Simulation summary

[DFT-r2SCAN] Tl-doped 3C-SiC (F-43m) with 6.25% of the C sites substituted (3.0×10²¹ cm⁻³), periodically repeated neutral dopants, lattice constants fixed at the undoped r2SCAN values, no SOC (remark: not checked against measurements; the valence band edge is ill-defined): calculated mean energy of the majority-spin Tl p level in the gap above the valence band edge = 1.42 eV, calculated E − EV at the bottom of the majority-spin Tl p gap level = 0.91 eV, calculated highest energy of the majority-spin Tl p-like gap state above the top of the valence band = 1.89 eV, majority-spin Tl p gap-state occupancy = 88 %, Tl-projected weight of the majority-spin Tl p level within the bandgap = 31 %
[DD-PBE0 on HSE06 geometries] wurtzite AlN, (B_Al–Hf_Al) defect complex, charge 0, spin 1/2, about C1 symmetry, nucleus: Al with 4 N at 1.87 to 1.89 Å, 3.06 Å from the atom with the most spin: quadrupole coupling constant CQ(²⁷Al) = 3.68 MHz, integrated spin magnetization in the atom's Voronoi volume = 0.013 electrons
[BEEF-vdW on rev-vdW-DF2 geometries] adsorbate-free RuAl(110), ordered monolayer of the carboxylic acid C7H5F9O2 (R-COOH → RCOO* + ½ H2, R = 1H,1H,2H,2H-perfluorohexyl) (remark: not checked against measurements; r2SCAN+rVV10's magnetism here may be an artefact; a small difference, which magnifies errors): incremental reaction energy per added molecule (2.28 → 2.66 nm⁻², negative if exothermic) = -1.1 eV, incremental reaction energy per added molecule (2.66 → 3.19 nm⁻², negative if exothermic) = -2.2 eV
[r2SCAN with a full core hole] non-crystalline In-Ga oxide of metal composition In:Ga = 2:1, O atom (neighbours Ga at 1.84 Å (which has 5 O), In at 2.06 Å (7 O), In at 2.13 Å (6 O)), pristine, quenched model 2, 1 eV broadening, energies calibrated against the measured ZnO peak (remark: not checked against measurements; a learned potential made the glass): O K-edge XAS peak cross-section (1st of 4 peaks) = 0.87 Mb, O K-edge absorption cross section at the 2nd of 4 peaks = 0.74 Mb, O K-edge XANES peak cross-section (peak 3 of 4) = 0.72 Mb, σ_abs at the 4th of 4 O K-edge maxima = 0.44 Mb
[r2SCAN+rVV10] shorted metal-ferroelectric-metal structure of Pca2_1 HfO2(001) with Ir(110) as top and bottom electrodes, 8 cation planes thick, fcc Ir strained to fit the film, abrupt single-domain model, polarization counted from cubic fluorite, polarized from bottom to top, with one O moved from the film's outermost layer into the electrode at the top interface, one per 79 Å², neutral cell (remark: not checked against measurements; an electrode reconstructed; the defect may be spread over several sites): number of electrons accepted from the defect by the atoms of the bottom electrode itself, from Bader charge analysis = 0.01, defect-induced Bader electron gain of the top electrode's own atoms = 0.10, Bader atomic charge of the relocated O = -0.86 e, z-depth of the moved O relative to the electrode's first metal plane (positive into the electrode) = 1.34 Å
[HISS] F on O's site in amorphous In-Ga-Zn oxide (In:Ga:Zn = 1:4:1), at an O site originally bonded to Ga at 1.91 Å, Zn at 1.92 Å, In at 2.44 Å (remark: a learned potential made the glass; not checked against measurements; one site in one model): Fermi level, counted upwards from the conduction band minimum, at which the ion takes two electrons and parts into a neutral O vacancy and a distant ion (charge +1) = 0.20 eV
[r2SCAN+rVV10] bare, unpassivated (001) surface of the monoclinic polymorph of HfO2, N atom (bonded to 3 Si) of intact adsorbed trisilylamine, surface coverage 0.95 nm⁻² (remark: the surface is metastable, as it has a lower form; at best metastable, as a reacted form is lower; a bond of the surface opens): minimum N–Si bond length = 1.70 Å, maximum N–Si bond length = 1.75 Å, height h above the top non-H atom of the adsorbate-free slab = 2.5 Å
[PBEsol ΔSCF on r2SCAN+rVV10 geometries] α-cristobalite SiO2(101) surface with 4.9 single silanol groups per nm², C atom (in C2H6GaN; bonded to 3 H and N; one of 2 alike) of the adsorbed product of the step O-Ga(NMe2)2* + H → O-Ga(NMe2)* + HNMe2 (earlier: Ga(NMe2)3 monomer binds at O-H and loses NMe2 as HNMe2), surface coverage 0.61 nm⁻² (remark: not checked against measurements; the product may have lower forms): core-level C 1s binding-energy shift (relative to C bonded to 3 H and N in gaseous Ga(NMe2)3) = 0.18 eV
[DFT-HSE06] ordered Hf0.5Zr0.5O2 (Pc, No. 7), Ag_Hf, polar orthorhombic phase, Hf and Zr in alternate (001) planes, charge -2, spin 1/2, about C1 symmetry, nucleus: O with 1 Hf at 2.06 Å, 1 Zr at 2.06 Å and 1 Ag at 2.10 Å, 2.1 Å from the atom with the most spin: ¹⁷O isotropic hyperfine coupling constant = -60.1 MHz, A_dip(¹⁷O) (A∥ = A_iso + 2A_dip) = -21.4 MHz, CQ(¹⁷O) = -3.57 MHz, electric field gradient asymmetry parameter = 0.63, integrated spin magnetization in the atom's Voronoi volume = 0.128 electrons, atomic s spin population ρs (PAW sphere) = 0.008 electrons
[transition-state theory with Eckart tunneling on r2SCAN-D4//ωB97X-D3(BJ)] gas-phase protolysis Hf(N(CH3)2)4 + CH3CH(CH3)OH → Hf(CH3CH(CH3)O)(N(CH3)2)3 + HN(CH3)2 (remark: the same calculation in ωB97M-V missed its lab check on rates; overstated, as the saddle lies below the reactants): log10 k_HPL at 100 °C (k in cm³/molecule/s) = -9.9, log10 k_HPL at 200 °C (k in cm³/molecule/s) = -11.1, log10 k_HPL at 300 °C (k in cm³/molecule/s) = -12.0, log10 k_HPL at 400 °C (k in cm³/molecule/s) = -12.6
[rev-vdW-DF2] additional adsorbed I atom on IrSi(011) (setting b < a < c) with Si termination and a precoverage of 8.3 I per nm², A = 1.57 nm² (remark: the layer rearranges into a higher form than its reference, and a lower one may exist): net Bader charge of the adsorbate = -0.35 e, Δφ on adsorption = -0.05 eV, largest harmonic frequency of the adsorbed species = 94 cm^-1
[DFT-r2SCAN] amorphous In-Zn oxide (In:Zn = 2:1), O atom (bonded to 1 In and 3 Zn; 3.11 Å from the defect) at interstitial H (charge +1; as a hydroxyl; nearest metals Zn at 2.4 Å, Zn at 2.5 Å, In at 2.6 Å, Zn at 2.6 Å and Zn at 3.0 Å) (remark: not checked against measurements; a learned potential made the glass; without the cell's charged background, about 0.2 eV higher per unit of positive charge; with the core hole its sign may differ): initial-state O 1s core-level binding energy shift relative to the O average in the defect-free film = 0.24 eV, defect-induced initial-state shift in the O 1s binding energy of the same atom = 0.08 eV